DFT results

Task: estimate the PBEsol, with the gap widened to HSE06's result for 2H-lead diiodide.
Answer: ε<sub>∞</sub> (scissor-corrected to the HSE06 gap) 5.6 and static relative permittivity ε<sub>r</sub> with the bandgap opened to match HSE06 18.5